LDA predicts that rhombohedral perovskite NiLaO3 (remark: doubtful: it includes the strain energy of another functional's geometry) has a formation energy per atom of -2.54 eV per atom.
r2SCAN predicts that orthorhombic WNbB2 [Amm2, orthorhombic] has a formation energy per atom of -0.63 eV per atom.